Simulation summary

Fe₂O₆U (P4₂/mnm, no. 136) by a test of r2SCAN+U's magnetic order (no splitting calculated) => mean altermagnetic spin-splitting energy calculated with the HSE06 hybrid functional 0.000 eV
Ac₂La₂O₁₂Ti₃ (R3̄, no. 148) by r²SCAN => V/N 12.6 Å^3/atom
CaFe₂P₂ (I4/mmm, no. 139) by PBE => formation enthalpy -0.87 eV atom⁻¹
AgBaGe₅ (I4̄m2, no. 119) by r²SCAN => volumetric mass density 5.66 g cm⁻³, energy above the lowest-energy combination of other phases 186 meV atom⁻¹, E_coh 3.57 eV atom⁻¹, DOS(E_F) 0.33 per eV per atom